PBEsol run on trigonal barium disilicide, point defect Na_Ba, Na doping level: 16.7% finished: DOS within ~0.4 eV of EF = 0.317 states/eV per atom